Computed values

Task: estimate the PBE result for GaAl6PAs6 (space group Imm2).
Answer: formation energy -0.48 eV per atom

Q: What does PBE give for BaNiSTe (space group Pmm2) (remark: doubtful: it includes the strain energy of another functional's geometry)?
A: The formation energy is -0.98 eV per atom.

Q: What does PBEsol give for GeSi3O8 (space group P312) (P312 order with 50% unlike pairs)?
A: The formation energy is -2.57 eV per atom.

Q: What does PBE give for GaAlSb2 (space group P2/m) (remark: doubtful: it includes the strain energy of another functional's geometry)?
A: The formation energy is -0.05 eV per atom.

Q: What does PBE give for LiNiGa2 (space group Fm-3m)?
A: The formation energy is -0.38 eV per atom.

Task: estimate the PBE result for Ga2Al3Sb4As (space group R3m).
Answer: formation energy -0.20 eV per atom

Task: estimate the r2SCAN result for Ta2NbVO10 (space group Pm).
Answer: formation energy -2.86 eV per atom

Q: What does MACE-MPA-0 (machine-learned potential) give for Ca3Zn2O5 (space group R-3m)?
A: The formation energy is -2.40 eV per atom.

Q: What does WC give for TaSi4C5 (space group R3m) (remark: doubtful: it includes the strain energy of another functional's geometry)?
A: The formation energy is -0.11 eV per atom.

Q: What does PBEsol give for skutterudite-type NiP3?
A: The formation energy is -0.40 eV per atom.
In the lab, it shows a formation enthalpy of -157.8 kJ/mol (298 K, relative to white phosphorus).

Task: estimate the PBE result for NiAg3 (space group Pmm2).
Answer: formation energy 0.18 eV per atom

Task: estimate the LDA result for NiCuIn (space group P3m1).
Answer: formation energy -0.06 eV per atom

Task: estimate the SevenNet-l3i5 (machine-learned potential) result for Sn2ZrTiO6 (space group P4/mmm).
Answer: formation energy -2.21 eV per atom

Task: estimate the r2SCAN result for Ba2ZrFeO6 (space group Fm-3m) (remark: doubtful: it includes the strain energy of another functional's geometry).
Answer: formation energy -2.90 eV per atom

Q: What does PET-MAD-S 1.6 (machine-learned potential) give for In5AlP4As2 (space group Cm)?
A: The formation energy is -0.41 eV per atom.

Q: What does PBE give for BaCaSi4 (space group P-3m1)?
A: The formation energy is -0.36 eV per atom.

Q: What does PBEsol give for PbMgSeTe (space group R3m)?
A: The formation energy is -0.71 eV per atom.

Task: estimate the LDA result for Os4Cd3Si3 (space group C2/m).
Answer: formation energy 0.04 eV per atom

Task: estimate the AM05 result for CaCd2S3 (space group Cmmm).
Answer: formation energy -0.83 eV per atom

Task: estimate the r2SCAN result for BaSrRu2O6 (space group P4/mmm).
Answer: formation energy -2.06 eV per atom

Task: estimate the PBE result for IrPtNi2Si4 (space group Pm) (remark: doubtful: it includes the strain energy of another functional's geometry).
Answer: formation energy -0.58 eV per atom

Task: estimate the PBEsol result for CdCuSSe (space group R3m).
Answer: formation energy -0.24 eV per atom

Q: What does PET-MAD-S 1.6 (machine-learned potential) give for ZrNF (space group F-43m)?
A: The formation energy is -2.62 eV per atom.

Q: What does LDA give for HfSnVTe6 (space group P3m1) (remark: doubtful: it includes the strain energy of another functional's geometry)?
A: The formation energy is -0.35 eV per atom.